Task: estimate the PBEsol result for Mg3RhCu2 [P4/mmm].
Answer: density 5.606 g cm⁻³, ⟨dNN⟩ 2.680 Å, a 3.120 Å, c-axis length 9.218 Å and average nearest-neighbor distance at the 14-coordinate Cu site 2.878 Å

Q: What does r2SCAN give for PtCu2Al [P4/mmm]?
A: The density is 11.16 g cm⁻³, the ⟨dNN⟩ is 2.597 Å, the a is 3.672 Å, the c-axis length is 3.851 Å and the average nearest-neighbor distance at the 13-coordinate Cu site is 2.719 Å.

Task: estimate the r2SCAN result for InSiCN [P3m1].
Answer: density 5.559 g cm⁻³, ⟨dNN⟩ 1.895 Å, a 3.256 Å, c-axis length 5.494 Å and average nearest-neighbor distance at the 4-coordinate In site 2.144 Å

Q: What does HSE06 give for MgCdHg2Te4 [P-42m]?
A: The density is 6.228 g cm⁻³, the ⟨dNN⟩ is 2.817 Å, the a is 6.547 Å, the c-axis length is 6.520 Å, the average nearest-neighbor distance around Cd (CN = 4) is 2.838 Å and the average nearest-neighbor distance around Hg (CN = 4) is 2.842 Å.

Task: estimate the r2SCAN result for LaYTl2Te3S [Pm].
Answer: density 6.256 g cm⁻³, ⟨dNN⟩ 3.061 Å, a 7.725 Å, b-axis lattice constant 4.436 Å, c-axis length 8.486 Å and β (conventional cell) 106.3 degrees

Task: estimate the HSE06 result for Ba2LaTaO6 [I4/m].
Answer: density 7.127 g cm⁻³, ⟨dNN⟩ 2.190 Å, a 6.069 Å, c-axis length 8.734 Å and average nearest-neighbor distance at the 6-coordinate La site 2.380 Å

Task: estimate the r2SCAN result for Ag2CuAl [P4/mmm].
Answer: density 8.403 g cm⁻³ and average nearest-neighbor distance around Ag (CN = 12) 2.781 Å

Task: estimate the r2SCAN result for Sc2TiZn3 [Cmmm].
Answer: density 5.305 g cm⁻³, ⟨dNN⟩ 2.801 Å, a 4.601 Å, b-axis lattice constant 13.81 Å, c-axis length 3.289 Å and average distance from the Zn site to its first coordination shell 2.982 Å